First-principles data

| Crystal | Symmetry | System | Method | Result | measured |
|---|---|---|---|---|---|
| orthorhombic GaAlB2P4 | #38 | - | r²SCAN | density 3.187 g/cm3; average nearest-neighbor distance ⟨dNN⟩ 2.117 angstrom; lattice parameter along the a axis 3.490 angstrom; cell length b 6.976 angstrom; unit-cell parameter c 10.37 angstrom; ⟨d⟩ from the P site to its 4 NNs 2.180 angstrom | - |
| cubic Au3Rh | #221 | - | r²SCAN | density 17.42 g/cm3; average nearest-neighbor distance ⟨dNN⟩ 2.860 angstrom; lattice parameter along the a axis 4.044 angstrom; ⟨d⟩ from the Au site to its 12 NNs 2.860 angstrom | - |
| orthorhombic InAl3P2Bi2 | #35 | - | r²SCAN | density 5.184 g/cm3; average nearest-neighbor distance ⟨dNN⟩ 2.527 angstrom; lattice parameter along the a axis 8.418 angstrom; cell length b 8.504 angstrom; unit-cell parameter c 6.047 angstrom; ⟨d⟩ from the Bi site to its 4 NNs 2.725 angstrom | - |
| orthorhombic Ag2Au2TeSe | #35 | - | r2SCAN+D3(BJ) | density 8.918 g/cm3; average nearest-neighbor distance ⟨dNN⟩ 2.558 angstrom; lattice parameter along the a axis 7.795 angstrom; cell length b 8.453 angstrom; unit-cell parameter c 4.613 angstrom; average distance from Ag to its 6 nearest neighbors 2.817 angstrom | - |
| monoclinic KSnBrI2 | #11 | - | rVV10 | density 4.343 g/cm3; average nearest-neighbor distance ⟨dNN⟩ 3.036 angstrom; lattice parameter along the a axis 9.081 angstrom; cell length b 4.690 angstrom; unit-cell parameter c 9.163 angstrom; lattice parameter β (conventional cell) 105.6 degrees | - |
| monoclinic Cu2AlGaCl8 | #5 | - | HSE | density 2.498 g/cm3; average nearest-neighbor distance ⟨dNN⟩ 2.203 angstrom; lattice parameter along the a axis 8.208 angstrom; cell length b 10.01 angstrom; unit-cell parameter c 8.208 angstrom; lattice parameter β (conventional cell) 90.02 degrees | - |
| monoclinic InGaAl2N3Sb | #6 | - | GGA-PBEsol | density 4.976 g/cm3; average nearest-neighbor distance ⟨dNN⟩ 2.014 angstrom; lattice parameter along the a axis 5.189 angstrom; cell length b 3.160 angstrom; unit-cell parameter c 8.189 angstrom; lattice parameter β (conventional cell) 90.97 degrees | - |
| orthorhombic AuCu5Sn2 | #38 | - | GGA-PBEsol | density 10.60 g/cm3; average nearest-neighbor distance ⟨dNN⟩ 2.627 angstrom; lattice parameter along the a axis 4.283 angstrom; cell length b 5.747 angstrom; unit-cell parameter c 9.574 angstrom; ⟨d⟩ from the Au site to its 12 NNs 2.763 angstrom | - |
| cubic dicobalt silicide | #225 | +2% equibiaxial strain in (001) | r²SCAN | density 6.655 g/cm3; average nearest-neighbor distance ⟨dNN⟩ 2.279 angstrom; smallest first-neighbour distance of silicon 2.279 angstrom; maximum distance from Si to its first-shell neighbors 2.279 angstrom; out-of-plane strain normal to (001) -1.912 % | unstrained Co2Si (α (orthorhombic), Pnma): density 7.42 g/cm³ |
| monoclinic NaLiCoSnO4 | #10 | - | HSE | density 5.194 g/cm3; average nearest-neighbor distance ⟨dNN⟩ 2.120 angstrom; lattice parameter along the a axis 5.428 angstrom; cell length b 3.077 angstrom; unit-cell parameter c 5.615 angstrom; lattice parameter β (conventional cell) 112.2 degrees | - |
| monoclinic C2ZnN2S2 | #14 | - | r2SCAN+D3(BJ) | density 2.446 g/cm3; average nearest-neighbor distance ⟨dNN⟩ 1.408 angstrom; lattice parameter along the a axis 5.334 angstrom; cell length b 3.768 angstrom; unit-cell parameter c 12.29 angstrom; lattice parameter β (conventional cell) 94.15 degrees | - |
| V3Ru | Immm | - | r²SCAN | density 8.008 g/cm3; average nearest-neighbor distance ⟨dNN⟩ 2.564 angstrom; lattice parameter along the a axis 2.964 angstrom; cell length b 4.185 angstrom; unit-cell parameter c 8.489 angstrom; ⟨d⟩ from the V site to its 8 NNs 2.577 angstrom | - |